First-principles data

- clean Mo(110) surface, surface Mo atom (bonded to 10 Mo, and to 3 C of the adsorbate; level with the adsorbate-free surface's top heavy atom) beside the adsorbed product of the step aniline → NHPh* + H* (aniline dissociates at a bond to H), coverage 0.89 per nm²: PBEsol ΔSCF on r²SCAN+rVV10 geometries (remark: its lab check passed, but had no case like this; the product may have lower forms) Mo 3d5/2 binding energy (referenced to the Fermi level, calibrated to one measured line) 227.69 eV, molybdenum 3d5/2 core-electron binding energy shift (ΔCEBE) from the same level in the substrate -0.21 eV